DFT results

Calculations on the NH$_3$ + F → NH$_2$ + HF reaction with all species adsorbed on Ru(0001) with harmonic transition-state theory on r²SCAN+rVV10//rev-vdW-DF2 (remark: the same calculation in rev-vdW-DF2 missed its lab check on barriers; a lower minimum lies just before the saddle) yield a log₁₀(k$_1$/s⁻¹), forward step, per site with θ = 1 for each adsorbed reactant, T = 200 °C of 3.8, a log₁₀(k$_1$/s⁻¹), forward step, per site with θ = 1 for each adsorbed reactant, T = 300 °C of 5.3 and a log₁₀(k$_1$/s⁻¹), forward step, per site with θ = 1 for each adsorbed reactant, T = 400 °C of 6.3.
With harmonic transition-state theory on RPBE//rev-vdW-DF2, we obtain for Mo(CH$_2$CHCH$_2$)(ad) + O(ad) → Mo(ad) + CH$_2$CH(CH$_2$)O(ad) on Mo(321) (remark: the saddle is only one stage's, and another may be higher; DFT didn't follow the whole path) a log₁₀(k$_1$/s⁻¹), forward step, per site with θ = 1 for each adsorbed reactant, T = 200 °C of -16.7, a log₁₀(k$_1$/s⁻¹), forward step, per site with θ = 1 for each adsorbed reactant, T = 300 °C of -11.5, a log₁₀(k$_1$/s⁻¹), forward step, per site with θ = 1 for each adsorbed reactant, T = 400 °C of -7.8 and a base-10 logarithm of the per-site reverse rate constant in s⁻¹ at 300 °C and unit coverages of 3.6.